First-principles data

crystal	case	functional	remark	result
clean W(110) surface	reaction HfCl4 → HfCl3* + Cl* at a full inhibitor layer of N,N-dimethylaniline (bound by PhNMe2 → C8H10N* + ½ H2; 2.0 per nm²), less one molecule per cell,, 1.48 nm² cell	optB88-vdW//r2SCAN+rVV10	not checked against measurements; from a constrained structure, not a true saddle	transition-state energy (relative to the separated reactants) -2.93 eV; activation barrier (from the adsorbed state) 0.30 eV; shift of the transition-state energy by the inhibitor (inhibited less uninhibited surface, each at its best site) -0.48 eV
amorphous Ta2O5 with 4.7 OH per nm²	reaction Ru(tmm)(CO)3 → Ru(tmm)(CO)2* + CO (Ru(tmm)(CO)3 = tricarbonyl(trimethylenemethane)ruthenium) at a full inhibitor layer of trimethoxy(propyl)silane (bound by Si(nPr)(OMe)3 + H* → SiC5H13O2* + CH4O; 1.6 per nm²), less one molecule per cell,, 1.27 nm² cell	rev-vdW-DF2//r2SCAN+rVV10	not checked against measurements; an unconfirmed saddle; one patch of a glass that a learned potential made; the slab has a lower form	transition-state energy (relative to the separated reactants) 1.03 eV; activation barrier (from the adsorbed state) 1.61 eV; shift of the transition-state energy by the inhibitor (inhibited less uninhibited surface, each at its best site) 0.14 eV
hydroxylated (1̄11) surface of monoclinic ZrO₂, with 4.5 bridging OH groups per nm²	reaction MoCp2H2 → MoH(C5H5)2* + H* (MoCp2H2 = bis(cyclopentadienyl)dihydridomolybdenum), 1.33 nm² cell	rev-vdW-DF2//r2SCAN+rVV10	r2SCAN+rVV10 missed its lab check on barriers	transition-state energy (relative to the separated reactants) 1.43 eV
clean TiN(100) surface	reaction Ru(dmbd)(CO)3 → Ru(dmbd)(CO)2* + CO* (Ru(dmbd)(CO)3 = tricarbonyl(2,3-dimethylbutadiene)ruthenium) at a full inhibitor layer of butanethiol (bound by BuSH → C4H9S* + ½ H2; 5.6 per nm²), 1.78 nm² cell	rev-vdW-DF2//r2SCAN+rVV10	not checked against measurements; from a constrained structure, not a true saddle; the inhibitors move aside, over an unknown barrier; the reference layer relaxed to a lower form	transition-state energy (relative to the separated reactants) 6.07 eV; shift of the transition-state energy by the inhibitor (inhibited less uninhibited surface, each at its best site) 6.63 eV
amorphous Si3N4 with 4.3 NH2 and 4.3 NH per nm²	reaction Ru(chd)(CO)3 → Ru(chd)(CO)2* + CO (Ru(chd)(CO)3 = tricarbonyl(1,3-cyclohexadiene)ruthenium) at a full inhibitor layer of acetylacetone (enol) (bound by Hacac + NH2* → C5H7O2* + NH3; 3.4 per nm²), less one molecule per cell,, 1.16 nm² cell	ωB97M-V//r2SCAN+rVV10	not checked against measurements; a lower path may exist; from a constrained structure, not a true saddle; its edge-sharing tetrahedra may be unusually reactive; one patch of a glass that a learned potential made; the slab has a lower form	transition-state energy (relative to the separated reactants) 1.27 eV; activation barrier (from the adsorbed state) 2.13 eV; shift of the transition-state energy by the inhibitor (inhibited less uninhibited surface, each at its best site) 0.51 eV
FSG (SiOF) with 7 at.% F (modeled as Si₃₆F₈O₆₈)	reaction Si-O + HF → Si-F + H-O of one molecule with one Si-O bond, at one 1.62 Å bond picked as typical, with the attacked Si bonded to 4 O, and the leaving O to 2 Si at an angle of 150° to the bond	rev-vdW-DF2 on r2SCAN+rVV10 geometries	barely checked against measurements; the glass is a bond-switching model; probably about 0.2 eV too low, to judge by coupled cluster on molecules	transition-state energy (relative to the free gas and the empty glass) 1.06 eV; activation barrier (from the molecule's lowest state beside the bond) 1.28 eV
amorphous SiO₂ with 4.1 OH per 100 Å² of surface	reaction O-H* + Hf(NMe2)4 → O-Hf(NMe2)3* + HNMe2 (Hf(NMe2)4 = tetrakis(dimethylamido)hafnium) at a full inhibitor layer of trimethoxy(propyl)silane (bound by Si(nPr)(OMe)3 + H* → SiC5H13O2* + CH4O; 2.8 per nm²), 1.45 nm² cell	ωB97M-V//r2SCAN+rVV10	not checked against measurements; from a constrained structure, not a true saddle; one patch of a glass that a learned potential made; the slab has a lower form	transition-state energy (relative to the separated reactants) 1.04 eV; activation barrier (from the adsorbed state) 1.81 eV
amorphous InGaZnO4 with 6.9 OH per nm²	reaction O-H* + Hf(NMe2)4 → O-Hf(NMe2)3* + HNMe2 (Hf(NMe2)4 = tetrakis(dimethylamido)hafnium) at a full inhibitor layer of (dimethylamino)trimethylsilane (bound by SiMe3(NMe2) + H* → SiC3H9* + C2H7N; 3.4 per nm²), 1.16 nm² cell	r2SCAN+rVV10	not checked against measurements; a surface atom is drawn up, over an unknown barrier; an unconfirmed saddle; one patch of a glass that a learned potential made; the slab has a lower form	transition-state energy (relative to the separated reactants) 1.84 eV; activation barrier (from the adsorbed state) 2.45 eV; shift of the transition-state energy by the inhibitor (inhibited less uninhibited surface, each at its best site) 3.82 eV
silicon-rich hydrogenated amorphous silicon nitride (SiN:H) with 13% H (modelled as Si52N56H16)	reaction Si-N + H2O → Si-OH + H-N of one molecule with one Si-N bond, at one 1.75 Å bond picked for a low transition state, with the attacked Si bonded to 3 N and 1 Si, and the leaving N to 1 H and 2 Si at angles of 109° and 123° to the bond	PBE0-D3(BJ) on r2SCAN+rVV10 geometries	barely checked against measurements; the glass is a bond-switching model; probably about 0.2 eV too low, to judge by coupled cluster on molecules; the attacked bond doesn't fully break	transition-state energy (relative to the free gas and the empty glass) 0.06 eV; activation barrier (from the molecule's lowest state beside the bond) 0.58 eV
SrTiO₃ in non-crystalline form	reaction Ti-O + H2O → Ti-OH + H-O of one molecule with one Ti-O bond, mean over 3 typical bonds	PBE0-D3(BJ) on r2SCAN+rVV10 geometries	barely checked against measurements; a learned potential made the glass; probably about 0.2 eV too low, to judge by coupled cluster on molecules; the search is unsure in glasses with a metal; at some sites the attacked bond doesn't fully break; at some sites a higher saddle may lie on the way	transition-state energy (relative to the free gas and the empty glass) 0.63 eV
amorphous SiOCN containing 11 atomic percent hydrogen (modeled as Si₄₀O₄₀N₁₈C₁₀H₁₄)	reaction Si-N + H2O → Si-OH + H-N of one molecule with one Si-N bond, at one 1.68 Å bond picked for a low transition state, with the attacked Si bonded to 3 O and 1 N, and the leaving N to 1 H and 2 Si at angles of 118° and 125° to the bond	PBE0-D3(BJ) on r2SCAN+rVV10 geometries	barely checked against measurements; the glass is a bond-switching model; probably about 0.2 eV too low, to judge by coupled cluster on molecules; the attacked bond doesn't fully break	transition-state energy (relative to the free gas and the empty glass) 0.21 eV; activation barrier (from the molecule's lowest state beside the bond) 0.83 eV
organosilicate glass (SiCOH) with two methyl groups to three Si (modelled as Si27C18O45H54)	reaction Si-CH3 + HF → Si-F + CH4 of one molecule with one Si-CH3 bond, at one 1.83 Å bond picked as typical, with the attacked Si bonded to 3 O and 1 C, and the leaving C to 3 H and 1 Si at angles of 108°, 111° and 113° to the bond	rev-vdW-DF2 on r2SCAN+rVV10 geometries	barely checked against measurements; the glass is a bond-switching model; probably about 0.2 eV too low, to judge by coupled cluster on molecules	transition-state energy (relative to the free gas and the empty glass) 1.47 eV; activation barrier (from the molecule's lowest state beside the bond) 1.81 eV